Calculated properties

With r2SCAN meta-GGA, we obtain for Ti4MoRu3 (P4/mmm) a G-modulus of 92.0 GPa, a Young's modulus of 242 GPa, a Poisson ratio of 0.31, a crystal density of 8.32 g/cc, a bulk modulus −V(∂P/∂V) of 216 GPa and a universal elastic anisotropy index of 0.29.
Calculations on YBiSe3 (R3m) with r2SCAN+rVV10 yield a G-modulus of 20.5 GPa, a Young's modulus of 51.3 GPa, a Poisson ratio of 0.25, a crystal density of 6.22 g/cc, a bulk modulus −V(∂P/∂V) of 32.3 GPa and a universal elastic anisotropy index of 1.2.
Calculations on La7IrPt4 (Cm) with r2SCAN meta-GGA yield a G-modulus of 16.2 GPa, a Young's modulus of 44.4 GPa, a Poisson ratio of 0.37, a crystal density of 9.13 g/cc, a bulk modulus −V(∂P/∂V) of 57.0 GPa and a universal elastic anisotropy index of 1.8.
With r2SCAN meta-GGA, we obtain for BaLa₂O₄ (Fd-3m, no. 227) a G-modulus of 27.7 GPa, a Young's modulus of 75.7 GPa, a Poisson ratio of 0.36, a crystal density of 5.51 g/cc, a bulk modulus −V(∂P/∂V) of 92.8 GPa and a universal elastic anisotropy index of 0.71.
Calculations on Y₂V₂O₇ (P-1, no. 2) with r2SCAN+U yield a G-modulus of 40.0 GPa, a Young's modulus of 107 GPa, a Poisson ratio of 0.34, a crystal density of 4.07 g/cc, a bulk modulus −V(∂P/∂V) of 111 GPa and a universal elastic anisotropy index of 1.2.
With r2SCAN+rVV10, we obtain for CsCaYBr₆ (P-31c, no. 163) a G-modulus of 4.0 GPa, a Young's modulus of 10.8 GPa, a Poisson ratio of 0.33, a crystal density of 3.39 g/cc, a bulk modulus −V(∂P/∂V) of 6.8 GPa and a universal elastic anisotropy index of 6.1.
With r2SCAN meta-GGA, we obtain for RbTaV₂O₈ (Pnma, no. 62) a G-modulus of 17.3 GPa, a Young's modulus of 43.5 GPa, a Poisson ratio of 0.26, a crystal density of 4.35 g/cc, a bulk modulus −V(∂P/∂V) of 25.7 GPa and a universal elastic anisotropy index of 2.4.
With r2SCAN meta-GGA, we obtain for SrAl₃ (P6₃/mmc, no. 194) a G-modulus of 36.1 GPa, a Young's modulus of 89.4 GPa, a Poisson ratio of 0.24, a crystal density of 3.19 g/cc, a bulk modulus −V(∂P/∂V) of 56.5 GPa and a universal elastic anisotropy index of 0.02.
As measured, GaBr3 (orthorhombic) has a density of 3.69 g/cm³ (298 K). With r2SCAN+rVV10, we obtain for gallium bromide (P2₁/c, no. 14) a G-modulus of 6.5 GPa, a Young's modulus of 16.0 GPa, a Poisson ratio of 0.23, a crystal density of 4.07 g/cc, a bulk modulus −V(∂P/∂V) of 9.7 GPa and a universal elastic anisotropy index of 1.0.
With r2SCAN meta-GGA, we obtain for EuCd (Pm-3m) a G-modulus of 21.2 GPa, a Young's modulus of 52.8 GPa, a Poisson ratio of 0.24, a crystal density of 7.36 g/cc, a bulk modulus −V(∂P/∂V) of 34.2 GPa and a universal elastic anisotropy index of 1.1.
Calculations on V₃CAs (Cmcm, no. 63) with r2SCAN meta-GGA yield a G-modulus of 85.6 GPa, a Young's modulus of 225 GPa, a Poisson ratio of 0.31, a crystal density of 6.65 g/cc, a bulk modulus −V(∂P/∂V) of 195 GPa and a universal elastic anisotropy index of 1.3.
With r2SCAN+U, we obtain for Mn3SiO4F2 (Pnma) a G-modulus of 42.4 GPa, a Young's modulus of 114 GPa, a Poisson ratio of 0.34, a crystal density of 4.05 g/cc, a bulk modulus −V(∂P/∂V) of 117 GPa and a universal elastic anisotropy index of 0.16.
Calculations on calcium D-gluconate (C2, no. 5) with r2SCAN+rVV10 yield a G-modulus of 13.2 GPa, a Young's modulus of 33.8 GPa, a Poisson ratio of 0.28, a crystal density of 1.81 g/cc, a bulk modulus −V(∂P/∂V) of 25.1 GPa and a universal elastic anisotropy index of 1.9.
With r2SCAN meta-GGA, we obtain for MgZn₁₂ (I4/mmm, no. 139) a G-modulus of 24.3 GPa, a Young's modulus of 66.4 GPa, a Poisson ratio of 0.37, a crystal density of 6.89 g/cc, a bulk modulus −V(∂P/∂V) of 83.4 GPa and a universal elastic anisotropy index of 0.10.
Calculations on BaRh₂GaSn (I4mm, no. 107) with r2SCAN meta-GGA yield a G-modulus of 35.5 GPa, a Young's modulus of 89.3 GPa, a Poisson ratio of 0.26, a crystal density of 7.78 g/cc, a bulk modulus −V(∂P/∂V) of 57.3 GPa and a universal elastic anisotropy index of 0.68.
Experiment gives GdNi (Cmcm) a density of 8705 kg/m³ (CrB type, polycrystal). With r2SCAN meta-GGA, we obtain for GdNi (Cmcm, no. 63) a G-modulus of 21.0 GPa, a Young's modulus of 57.7 GPa, a Poisson ratio of 0.37, a crystal density of 8.81 g/cc, a bulk modulus −V(∂P/∂V) of 73.7 GPa and a universal elastic anisotropy index of 0.58.